C12H24MnN10O8 (P-1) by r²SCAN+rVV10 => volume per atom 9.1 Å^3/atom
CaNiIn (Pnma) by r²SCAN => volume per atom 21.2 Å^3/atom
Pd7SnAs2 (I4/mmm) by r²SCAN => volume per atom 16.4 Å^3/atom
Gd2ThP3 (Immm) by r²SCAN => volume per atom 24.2 Å^3/atom